Simulation summary

HSE06 predicts that a Hf atom (bonded to 7 O at 2.08 to 2.42 Å; 6.0 Å into the amorphous HfO2 from the interface) in a stack of amorphous HfO₂ on an amorphous SiO₂ substrate (structural model 2) (remark: one small model of the interface) has an IAO partial charge on Hf in the ground state of 1.53 e.